Calculated properties

When AuNiS2 (space group R-3m) is calculated with SevenNet-l3i5 (machine-learned potential), the polycrystalline shear modulus in the Voigt-Reuss-Hill approximation is 22.93 GPa, the aggregate Young's modulus Y (VRH) is 63.88 GPa, the elastic constant C$_{11}$ is 111.4 GPa, the elastic constant C$_{12}$ is 67.62 GPa, the elastic constant C$_{13}$ is 84.61 GPa and the elastic constant C$_{33}$ is 284.8 GPa.
We ran MACE-MPA-0 (machine-learned potential) on NbVRu$_{2}$ (space group #123) and found that its polycrystalline shear modulus in the Voigt-Reuss-Hill approximation is 66.43 GPa, its aggregate Young's modulus Y (VRH) is 181.2 GPa, its elastic constant C$_{11}$ is 299.9 GPa, its elastic constant C$_{12}$ is 165.3 GPa, its elastic constant C$_{13}$ is 185.0 GPa and its elastic constant C$_{33}$ is 332.1 GPa.
When GaBiO$_{4}$ (space group #65) is calculated with PBEsol, the polycrystalline shear modulus in the Voigt-Reuss-Hill approximation is 72.65 GPa, the aggregate Young's modulus Y (VRH) is 190.5 GPa, the Hill-averaged Poisson ratio is 0.311, the speed of sound (longitudinal, polycrystalline) is 5.758 km s⁻¹, the aggregate shear-wave velocity V$_{S}$ is 3.016 km s⁻¹ and the Debye characteristic temperature from elastic data is 440.2 K.
When ordered Mg$_{2}$Sn$_{0.5}$Ge$_{0.5}$O$_{4}$ (space group #156) is calculated with MACE-MPA-0 (machine-learned potential), the polycrystalline shear modulus in the Voigt-Reuss-Hill approximation is 38.26 GPa, the aggregate Young's modulus Y (VRH) is 102.1 GPa, the elastic constant C$_{11}$ is 140.9 GPa, the elastic constant C$_{12}$ is 79.47 GPa, the elastic constant C$_{13}$ is 56.32 GPa and the elastic constant C$_{33}$ is 285.8 GPa.
We ran PBEsol on CsKLuInCl$_{6}$ (space group #146) and found that its polycrystalline shear modulus in the Voigt-Reuss-Hill approximation is 4.56 GPa, its aggregate Young's modulus Y (VRH) is 12.56 GPa, its elastic constant C$_{11}$ is 29.55 GPa, its elastic constant C$_{12}$ is 18.29 GPa and its elastic constant C$_{13}$ is 12.32 GPa.
When Ca$_{3}$Cd$_{2}$P$_{4}$ (space group #12) is calculated with SevenNet-0 (machine-learned potential), the polycrystalline shear modulus in the Voigt-Reuss-Hill approximation is 18.98 GPa, the aggregate Young's modulus Y (VRH) is 50.99 GPa, the Hill-averaged Poisson ratio is 0.344, the speed of sound (longitudinal, polycrystalline) is 4.570 km s⁻¹, the aggregate shear-wave velocity V$_{S}$ is 2.232 km s⁻¹ and the Debye characteristic temperature from elastic data is 263.6 K.
When NiAs-type RhBi is calculated with PET-OMAD-S (machine-learned potential), the polycrystalline shear modulus in the Voigt-Reuss-Hill approximation is 43.03 GPa, the aggregate Young's modulus Y (VRH) is 115.9 GPa, the elastic constant C$_{11}$ is 164.1 GPa, the elastic constant C$_{12}$ is 114.9 GPa, the elastic constant C$_{13}$ is 92.47 GPa and the elastic constant C$_{33}$ is 209.1 GPa.
When ordered Ga$_{0.5}$Al$_{0.5}$As$_{0.5}$P$_{0.25}$Sb$_{0.25}$ (space group #3) is calculated with GFN1-xTB (tight binding), the polycrystalline shear modulus in the Voigt-Reuss-Hill approximation is 27.10 GPa, the aggregate Young's modulus Y (VRH) is 71.23 GPa, the highest phonon frequency at q = 0 for the cell used in the calculation is 370.0 cm⁻¹, the mixing energy relative to Ga$_{2}$Al$_{2}$As$_{3}$Sb and Ga$_{2}$Al$_{2}$P$_{3}$Sb in the Cmm2 structure is -7.969 meV/atom, the Hill-averaged Poisson ratio is 0.314 and the estimated Vickers hardness (empirical correlation) is 4.091 GPa.